Simulation summary

compound  space group  functional  remark  Pugh's ductility index (B/G)  v_l [km/s]  shear sound velocity [km/s]  mean sound speed [km/s]  Debye temperature T_D [K]  κ_L,min [W/(m K)]
TiTe5  Cmcm  r²SCAN+rVV10  metallic, and in good metals electrons carry most of the heat  2.10  2.67  1.44  1.61  151  0.31